Computed values

| formula | symmetry | system | method | remark | volume [Å³/atom] |
|---|---|---|---|---|---|
| Cd3PbSeTe3 | P3m1 | - | PET-OMat-S (machine-learned potential) | - | 37.2 |
| cubic N1 Sc2 Ti6 | Fm-3m, #225 | [001] axis strained uniaxially by +1.5% | r²SCAN | - | 16.9 |
| PNO | I212121 | - | SevenNet-l3i5 (machine-learned potential) | - | 12.9 |
| tetragonal Co4 Ga1 | I4/m, #87 | (001) biaxial strain, ε = -3.6% | r²SCAN | doubtful | 11.0 |